crystal, space group, case, theory, remark, result
In2GaSbAs2, P3m1, "neutral Ga vacancy (next to 1 As and 3 Sb), 48-atom cell", BLYP, doubtful, total magnetic moment per cell 0.273 Bohr magnetons; highest spin moment of any atom 0.030 Bohr magnetons
YCaCsTe3, #63, "substitutional Bi on the Te site (Bi_Te) (4-fold site), 1 in 18", DFT (PBE), -, a 4.734 Å; lattice parameter b 17.57 Å; lattice constant c 12.27 Å; average of the 4 shortest interatomic distances from the doping site 3.238 Å; volumetric strain based on volume per atom 0.358 %